DFT results

With hybrid DFT (HSE06), we obtain for the (100) facet of magnesium tin nitride (MgSnN2) (Pna2_1) (8.9 Å film) a surface energy of 1.75 J/m². With SCAN+rVV10, we obtain for the (110) surface of TaNi2Ga (Fm-3m) (10.4 Å film) (remark: doubtful: it includes the strain energy of another functional's geometry) a surface energy of 2.35 J/m². Calculations on the Rb2TiF5 (010) surface (Immm) (12.6 Å film) with optB88-vdW (remark: doubtful: it includes the strain energy of another functional's geometry) yield a surface energy of 0.64 J/m². Calculations on the Y5Ru4Ni (101) surface (P4/mmm) (13.2 Å film) with DFT-PBEsol yield a surface energy of 2.01 J/m².